Compound, Case, Functional, Remark, Result
O dangling bond (backed by one Si) near the interface of SiO2 on the polar faces of 4H-SiC, "3.3 Å into the amorphous SiO2 from interface 1, the Si face, (0001), of 4H-SiC against SiO2, total charge +1, reaction: among the atoms of O-H + H on an anion, a step that breaks Si-C, O-H and O-H and forms C-H and O-H", r²SCAN, "one path at one site in one model; a more direct path may be much lower; an end point may not be fully relaxed; more than one step, with one saddle converged; the path dips below its end; only H's modes are counted; the same calculation in HSE06 missed its lab check", "ΔZPE of the forward barrier for H -0.155 eV; ZPE correction to Ea,fwd with D in place of H -0.110 eV; ΔZPE of the reverse barrier with hydrogen -0.159 eV; change in reverse barrier height due to zero-point energy, D case -0.113 eV; ΔE_ZPE (reaction, H) 0.004 eV; ZPE(final state) − ZPE(initial state), D isotope 0.003 eV"
Al3≡N• dangling bond near the Al₂O₃/Al₀.₂₅Ga₀.₇₅N(0001) interface, "1.1 Å into the Al0.25Ga0.75N from interface 2, the N face, (000-1), of Al0.25Ga0.75N against Al2O3, total charge 0, reaction: N-H + H′2 → N-H′ + HH′", r²SCAN, one path at one site in one model; only H's modes are counted; not checked against measurements, "ΔZPE of the forward barrier for H -0.118 eV; ZPE correction to Ea,fwd with D in place of H -0.083 eV; ΔZPE of the reverse barrier with hydrogen -0.118 eV; change in reverse barrier height due to zero-point energy, D case -0.083 eV; ΔE_ZPE (reaction, H) 0.000 eV; ZPE(final state) − ZPE(initial state), D isotope 0.000 eV"
oxygen vacancy (V_O) in the vicinity of the HfO₂/Si(001) interface, "1.1 Å into the amorphous HfO2 from interface 1, the upper (001) face of Si against HfO2, total charge 0, reaction: the O vacancy + H2 → 2 H on its cations", r²SCAN, "one path at one site in one model; the bonds that change differ from those named; more than one step, with one saddle converged; the reactants have a lower arrangement; only H's modes are counted; not checked against measurements", "ΔZPE of the forward barrier for H -0.053 eV; ZPE correction to Ea,fwd with D in place of H -0.038 eV; ΔZPE of the reverse barrier with hydrogen -0.060 eV; change in reverse barrier height due to zero-point energy, D case -0.042 eV; ΔE_ZPE (reaction, H) 0.006 eV; ZPE(final state) − ZPE(initial state), D isotope 0.005 eV"
"an As dangling bond (backed by one As, one Ga and one In) near the interface of Al2O3 on As-terminated In0.5Ga0.5As(001)", "1.4 Å into the In0.5Ga0.5As from interface 2, the lower As-terminated (001) face of In0.5Ga0.5As against Al2O3, total charge 0, reaction: As-H + H′2 → As-H′ + HH′", r²SCAN, "one path at one site in one model; an end point may not be fully relaxed; more than one step, with one saddle converged; the path dips below its start; only H's modes are counted; not checked against measurements", "ΔZPE of the forward barrier for H -0.094 eV; ZPE correction to Ea,fwd with D in place of H -0.066 eV; ΔZPE of the reverse barrier with hydrogen -0.094 eV; change in reverse barrier height due to zero-point energy, D case -0.066 eV; ΔE_ZPE (reaction, H) 0.000 eV; ZPE(final state) − ZPE(initial state), D isotope 0.000 eV"
Si dangling bond with back-bonds to two Si and one Ge near the interface between the HfO₂/SiO₂ bilayer and Si₀.₅Ge₀.₅(001) pseudomorphic to Si, "0.6 Å into the Si0.5Ge0.5 from interface 4, the lower (001) face of Si0.5Ge0.5 against SiO2, total charge +1, reaction: Si-H + H on an anion → bare Si + H2", r²SCAN, one path at one site in one model; the reactants have a lower arrangement; only H's modes are counted; the same calculation in HSE06 missed its lab check, "ΔZPE of the forward barrier for H -0.142 eV; ZPE correction to Ea,fwd with D in place of H -0.101 eV; ΔZPE of the reverse barrier with hydrogen 0.013 eV; change in reverse barrier height due to zero-point energy, D case 0.009 eV; ΔE_ZPE (reaction, H) -0.156 eV; ZPE(final state) − ZPE(initial state), D isotope -0.110 eV"
Ge dangling-bond defect (three Si nearest neighbors) near the interface of SiO₂ with (001)-oriented relaxed Si₀.₇₅Ge₀.₂₅, "0.5 Å into the Si0.75Ge0.25 from interface 2, total charge 0, reaction: Ge• + HCl → Ge-Cl + H", r²SCAN, "one path at one site in one model; the released atom ends up bonded, not free; only H's modes are counted, with one too many at the saddle; not checked against measurements", "ΔZPE of the forward barrier for H -0.029 eV; ZPE correction to Ea,fwd with D in place of H -0.020 eV; ΔZPE of the reverse barrier with hydrogen 0.021 eV; change in reverse barrier height due to zero-point energy, D case 0.015 eV; ΔE_ZPE (reaction, H) -0.050 eV; ZPE(final state) − ZPE(initial state), D isotope -0.035 eV"
"threefold-coordinated C with one dangling bond and three C neighbours, near the SiO₂/diamond(111) interface", "0.7 Å into the diamond from interface 1, total charge +1, reaction: C-H + H on an anion → bare C + H2", r²SCAN, one path at one site in one model; only H's modes are counted; not checked against measurements, "ΔZPE of the forward barrier for H -0.221 eV; ZPE correction to Ea,fwd with D in place of H -0.157 eV; ΔZPE of the reverse barrier with hydrogen 0.016 eV; change in reverse barrier height due to zero-point energy, D case 0.011 eV; ΔE_ZPE (reaction, H) -0.237 eV; ZPE(final state) − ZPE(initial state), D isotope -0.167 eV"
V_O near the interface of amorphous SiO₂ deposited on monolayer MoS₂, "3.2 Å into the amorphous SiO2 from interface 1, total charge 0, reaction: Si-Si + H2 → Si-H + H-Si", r2SCAN+rVV10, one path at one site in one model; may include a change elsewhere in the stack; only H's modes are counted; not checked against measurements, "ΔZPE of the forward barrier for H 0.066 eV; ZPE correction to Ea,fwd with D in place of H 0.046 eV; ΔZPE of the reverse barrier with hydrogen -0.096 eV; change in reverse barrier height due to zero-point energy, D case -0.068 eV; ΔE_ZPE (reaction, H) 0.162 eV; ZPE(final state) − ZPE(initial state), D isotope 0.115 eV"
regular Si-O bond near the interface of HfO2/nitrided SiO2 on Si(001), "1.4 Å into the amorphous SiO2 from interface 2, the first interface of SiO2 with HfO2, total charge 0, reaction: Si-O + H2 → Si-H + H-O", r²SCAN, "one path at one site in one model; an end point may not be fully relaxed; the path dips below its start; the reactants have a lower arrangement; only H's modes are counted, with one too many at the saddle; not checked against measurements", "ΔZPE of the forward barrier for H 0.080 eV; ZPE correction to Ea,fwd with D in place of H 0.056 eV; ΔZPE of the reverse barrier with hydrogen -0.099 eV; change in reverse barrier height due to zero-point energy, D case -0.070 eV; ΔE_ZPE (reaction, H) 0.179 eV; ZPE(final state) − ZPE(initial state), D isotope 0.127 eV"
Si dangling bond back-bonded to two Si and one O near the Al₂O₃/Si(001) interface, "0.6 Å into the Si from interface 2, the lower (001) face of Si against Al2O3, total charge 0, reaction: Si-H → bare Si + H on a nearby anion", r²SCAN, one path at one site in one model; only H's modes are counted; the same calculation in HSE06 missed its lab check, "ΔZPE of the forward barrier for H -0.079 eV; ZPE correction to Ea,fwd with D in place of H -0.056 eV; ΔZPE of the reverse barrier with hydrogen -0.167 eV; change in reverse barrier height due to zero-point energy, D case -0.118 eV; ΔE_ZPE (reaction, H) 0.087 eV; ZPE(final state) − ZPE(initial state), D isotope 0.062 eV"
a regular Si-N bond near the interface of Si3N4 on the polar faces of Al0.25Ga0.75N, "1.1 Å into the amorphous Si3N4 from interface 2, the N face, (000-1), of Al0.25Ga0.75N against Si3N4, total charge 0, reaction: Si-N + H2 → Si-H + H-N", r²SCAN, one path at one site in one model; the bonds that change differ from those named; only H's modes are counted; not checked against measurements, "ΔZPE of the forward barrier for H 0.054 eV; ZPE correction to Ea,fwd with D in place of H 0.038 eV; ΔZPE of the reverse barrier with hydrogen -0.100 eV; change in reverse barrier height due to zero-point energy, D case -0.071 eV; ΔE_ZPE (reaction, H) 0.154 eV; ZPE(final state) − ZPE(initial state), D isotope 0.109 eV"
a Si dangling bond (backed by three O) near the interface of SiO2 on Si(001), "3.1 Å into the amorphous SiO2 from interface 1, total charge 0, reaction: Si• + NH3 → Si-NH2 + H", r²SCAN, one path at one site in one model; the bonds that change differ from those named; the products have a lower arrangement; only H's modes are counted; not checked against measurements, "ΔZPE of the forward barrier for H -0.291 eV; ZPE correction to Ea,fwd with D in place of H -0.206 eV; ΔZPE of the reverse barrier with hydrogen 0.013 eV; change in reverse barrier height due to zero-point energy, D case 0.009 eV; ΔE_ZPE (reaction, H) -0.303 eV; ZPE(final state) − ZPE(initial state), D isotope -0.214 eV"
reaction Mo((CH3)3CN)2(N(CH3)2)2* → Mo((CH3)3CN)(N(CH3)2)2* + (CH3)3CN* on Mo(110) precovered with 2.3 (CH3)3CN per nm², slab cell with a surface area of 1.75 nm², rev-vdW-DF2, -, zero-point energy contribution to the forward activation barrier 0.00 eV
Ga3≡N• dangling bond near the HfO₂/GaN(0001) interface, "1.1 Å into the GaN from interface 2, the N face, (000-1), of GaN against HfO2, total charge 0, reaction: N-H + H′2 → N-H′ + HH′", r²SCAN, "one path at one site in one model; the top is that of another move than the named bonds'; the path isn't fully converged; more than one step, with one saddle converged; the path dips below its start; a lower spin state wasn't relaxed; only H's modes are counted; not checked against measurements", "ΔZPE of the forward barrier for H -0.070 eV; ZPE correction to Ea,fwd with D in place of H -0.050 eV; ΔZPE of the reverse barrier with hydrogen -0.018 eV; change in reverse barrier height due to zero-point energy, D case -0.013 eV; ΔE_ZPE (reaction, H) -0.052 eV; ZPE(final state) − ZPE(initial state), D isotope -0.037 eV"